Computed values

## ZrPd5Si in P4/mmm, no. 123
r2SCAN results
incompressibility: 183 GPa

## Sr2NiAuP2 in P-6m2
r2SCAN results
incompressibility: 77 GPa

## Ba2Cu2VF12 in P-1, no. 2
r²SCAN+U results
incompressibility: 56 GPa

## MgNi3Zn2 in P4/mmm, no. 123
r2SCAN results
incompressibility: 136 GPa

## Ni3PtAl4 in R3, no. 146
r2SCAN results
incompressibility: 178 GPa

## AsP in C2/m, no. 12
r²SCAN+rVV10 results
incompressibility: 28 GPa

## Ca6Sb2AsP in P21/c, no. 14
r²SCAN+rVV10 results
incompressibility: 41 GPa

## AgAuS2 in C2/m, no. 12
r²SCAN+rVV10 results
incompressibility: 48 GPa

## Sr5Ge2As in I4/mcm, no. 140
r2SCAN results
incompressibility: 35 GPa

## MgZn2Rh3O8 in R-3m, no. 166
r2SCAN results
incompressibility: 186 GPa

## Ca8Pt2In in C2/m, no. 12
r2SCAN results
incompressibility: 33 GPa

## LiCa3SbO6 in R-3c, no. 167
r2SCAN results
incompressibility: 99 GPa

## Ca2CuAl3 in P63/mmc
r2SCAN results
incompressibility: 64 GPa

## Sr4Rh2Zn3 in C2/m, no. 12
r2SCAN results
incompressibility: 34 GPa

## Ag2CdSnSe4 in I-42m
r²SCAN+rVV10 results
incompressibility: 53 GPa

## V4WCr5 in P4/mmm, no. 123
r2SCAN results
incompressibility: 162 GPa

## Ti3B2 in P4/mbm, no. 127
r2SCAN results
incompressibility: 178 GPa

## Ba3Sc2HfO9 in P-3m1, no. 164
r2SCAN results
incompressibility: 138 GPa

## Ta2FeRu5B2 in P4/mbm, no. 127
r2SCAN results
incompressibility: 290 GPa

## CaLaRhGa in Amm2, no. 38
r2SCAN results
incompressibility: 54 GPa

## Ni6InAs in P4/mmm, no. 123
r2SCAN results
incompressibility: 191 GPa

## Ir3Si5 in P21/c, no. 14
r2SCAN results
incompressibility: 203 GPa

## SrHf4S8 in R-3m
r2SCAN results
incompressibility: 44 GPa

## V2GeC in P63/mmc
r2SCAN results
incompressibility: 196 GPa
lab value: bulk modulus 165 GPa (MAX phase)

## Sr2Ca6Ir in Fm-3m, no. 225
r2SCAN results
incompressibility: 17 GPa

## Tl3La2BiS6 in C2/m, no. 12
r²SCAN+rVV10 results
incompressibility: 47 GPa

## Nb2Co3Ru3 in Pmmm, no. 47
r2SCAN results
incompressibility: 218 GPa

## CuAuZn6 in P-1, no. 2
r2SCAN results
incompressibility: 105 GPa

## Sr2MgPt4Al3 in P-4m2
r2SCAN results
incompressibility: 97 GPa

## CuVS2 in R3m, no. 160
r2SCAN results
incompressibility: 92 GPa

## TbNi4B in P6/mmm
r2SCAN results
incompressibility: 175 GPa

## DySnGe in Cmcm
r2SCAN results
incompressibility: 72 GPa